Calculations on the transition state for the gas-phase abstraction reaction Al(CH3)2Cl + F → Al(CH2)(CH3)Cl + HF (doublet reaction channel) with ωB97X-D3(BJ) yield a magnitude of ν_imag of 319 1/cm, a length of the extra aluminum-fluorine bond connecting the two reaction partners of 1.97 angstrom, a MBO of the extra Al–F bond between the two reactants of 0.44, a net charge of the first reactant fragment from Hirshfeld population analysis of 0.11 e and an excess of spin-up over spin-down electrons on the first reactant's atoms of 0.94.
With B3LYP-D4/C-PCM, we obtain for the first transition state in the aqueous cleavage of the Si-H bond of Si(OSiH3)3-H (a cluster model of silicon's native oxide) by water (helped by ethylenediamine) (3 further explicit waters, etchant at 1 mol/L, associative path; at this point: Si-O forms and H transfer) a magnitude of the imaginary frequency ν‡ of 83 1/cm and a bond-forming Si–O distance of 2.200 angstrom.